DFT results

Li2Zn2In3P5 (I-4m2) by r²SCAN → electronic part of the relative permittivity at the r²SCAN level 9.45
LiBaSb (P-6m2) by r²SCAN → electronic part of the relative permittivity at the r²SCAN level 8.51
AlRh(BO3)2 (R-3) by r²SCAN → electronic part of the relative permittivity at the r²SCAN level 4.34
NaCd(SCN)3 (P6_3/m) by r²SCAN → electronic part of the relative permittivity at the r²SCAN level 2.34
Pb2CdTeO6 (R-3) by r²SCAN → electronic part of the relative permittivity at the r²SCAN level 5.25
NaSH (P63mc) by r²SCAN → electronic part of the relative permittivity at the r²SCAN level 2.53
TlLaO2 (R-3m) by r²SCAN → electronic part of the relative permittivity at the r²SCAN level 5.91
LiSiON (Pca21) by r²SCAN → electronic part of the relative permittivity at the r²SCAN level 3.19
wurtzite-stannite Cu2CdGeS4 by r²SCAN → electronic part of the relative permittivity at the r²SCAN level 7.87
SrCdO2 (R-3m) by r²SCAN → electronic part of the relative permittivity at the r²SCAN level 4.34
Cs3(PF6)2Br (R-3c) by r²SCAN → electronic part of the relative permittivity at the r²SCAN level 2.04
Sr2HgS3 (C2/m) by r²SCAN → electronic part of the relative permittivity at the r²SCAN level 4.26